Calculated properties

Q: What does SCAN+rVV10 give for a 2D form of PdSeICl (#2) (2L) (remark: doubtful: the cells may differ in a second way, such as a distortion that only some of them made, so their differences needn't come from the stated change)?
A: The calculated lowest direct bandgap is 1.257 eV.

Q: What does HSE give for the (11-20) surface of SrAg2Te2 (P-3m1) (11.6 Å film)?
A: The calculated lowest direct bandgap is 1.903 eV.

Q: What does r²SCAN give for GaB2P3(100) (#44) (8.4-Å-thick slab)?
A: The calculated lowest direct bandgap is 0.997 eV.

Q: What does HSE12 give for BiCaS2Br(010) (#12) (8.0-Å-thick slab)?
A: The calculated lowest direct bandgap is 3.349 eV.

Q: What does HSE give for the (010) surface of Pb6Se5 (C2/m) (6.3 Å film)?
A: The calculated lowest direct bandgap is 0.257 eV.

Task: estimate the HSEsol+SOC result for Y2CaSe4(110) (#74) (8.7-Å-thick slab).
Answer: calculated lowest direct bandgap 2.378 eV

Task: estimate the SOGGA result for ordered W0.75Mo0.25STe (#8).
Answer: calculated lowest direct bandgap 1.153 eV

Task: estimate the HSEsol result for K3F2Br(100) (#71) (10.7-Å-thick slab).
Answer: calculated lowest direct bandgap 4.614 eV